Calculated properties

Task: estimate the r2SCAN meta-GGA result for CaSi(PO4)2 (space group P-3, trigonal).
Answer: ⟨V_Bader⟩(Ca) 12.6 Å³, ⟨V_Bader⟩(Si) 2.4 Å³, ⟨V_Bader⟩(P) 2.7 Å³ and ⟨V_Bader⟩(O) 13.5 Å³

Task: estimate the r²SCAN+U result for CaMnIn4O8 (space group R3m).
Answer: bulk modulus B 142 GPa

Q: What does r²SCAN+rVV10 give for Bi3In5S12 (space group Ia-3d, cubic)?
A: The formation energy is -0.6 eV atom⁻¹.

Task: estimate the r2SCAN meta-GGA result for AuRh2Te4 (space group C2/m).
Answer: 5p orbital population per Te atom (occupied states) 4.1 and occupied Te 5p band centre relative to EF -3.61 eV